[r²SCAN] near-interfacial C-site Si in the SiO₂/4H-SiC(11̄00) system, 2.1 Å inside the 4H-SiC as measured from interface 2, site with 4 bonds to Si (remark: one site in one model; includes a wider rearrangement of the stack; its rebonding leaves an atom further out short of a bond; not converged with the cell's size; its depth differs with its charge; the same calculation in HSE06 missed its lab check): effective Hubbard correlation energy U of the defect at charge +3 = -0.34 eV